First-principles data

PBE+D2 run on orthorhombic AlBSbP (I212121) (remark: doubtful: it includes the strain energy of another functional's geometry) finished: ΔE_mix vs. P-4m2 AlBSb2 and P-4m2 AlBP2 = 23.20 meV/atom